DFT results

β-Si3N4(0001) terminated with 6.0 NH2 and 6.0 NH groups per nm², reaction N-SiCl3* + N2H4 → N-SiCl2(NHNH2)* + HCl (co-reactant's ligand exchange; following N-H* + SiCl4 → N-SiCl3* + HCl; the grafted Si is bonded to one NH of the surface), surface cell area 1.50 nm² by ωB97M-V//r2SCAN+rVV10 (remark: not checked against measurements; other bonds change too) -> reaction energy (from the separated reactants to the separated products) 0.28 eV, reaction energy (from the separated reactants to the adsorbed products, before desorption) -0.78 eV, desorption energy of the gaseous product 1.07 eV
H atom transfer from adsorbed CCHC to the Al-terminated Al3Ti(110) surface, leaving CCC* by r2SCAN+rVV10//rev-vdW-DF2 (remark: not checked against measurements) -> reaction energy (each species adsorbed separately) -0.15 eV
reaction Ru(dmbd)(CO)3* + O* → Ru(CH3C(CH)C(CH2)CH3)(CO)3* + OH* on Ru(0001), dmbd: 2,3-dimethylbutadiene by optB88-vdW//rev-vdW-DF2 (remark: this method puts whole depositions too far uphill; a ligand is bound by another atom than usual) -> reaction energy (each species adsorbed separately) 0.51 eV
decomposition of adsorbed C2H2 to adsorbed CHC and adsorbed H on silicon-terminated TiSi(210) (indexed with b < c < a) by RPBE//rev-vdW-DF2 (remark: not checked against measurements) -> reaction energy (each species adsorbed separately) 0.71 eV